Computed values

| Compound | Symmetry | System | Functional | Calculated band gap [eV] | measured |
|---|---|---|---|---|---|
| BaCuBiSe3 | P21/m | (010) surface, 8.3 Å film | PBEsol | 1.16 | - |
| hexagonal PbS (lead sulfide) | P6$_{3}$/mmc, No. 194 | (11$\bar{2}$0) surface plane, 8.1 Å film | HSE06 | 1.46 | bulk PbS (NaCl type, Fm-3m): band gap = 0.42 eV (300 K, direct) |
| VNbO4 | Pbcn | - | WC | 0.00 | - |
| rhombohedral Mo$_{4}$V (0001) | R$\bar{3}$m, No. 166 | 17.9 Å film | vdW-DF-cx | 0.00 | - |
| RuV | - | film, in (110) orientation,, about 13 Å thick, with Pt for the outermost Ru | HISS | 0.00 | - |
| Cd2Zn2TeS3 | Cm | - | PBEsol | 0.24 | - |
| hexagonal Au$_{3}$Ca$_{3}$PSb$_{2}$ | P$\bar{6}$2m, No. 189 | - | BEEF-vdW | 0.00 | - |
| Ag$_{2}$Ba$_{4}$N | - | film, in (010) orientation,, about 12 Å thick (on the ordered crystal's own axes), with Sr for the outermost Ba | HISS | 0.00 | - |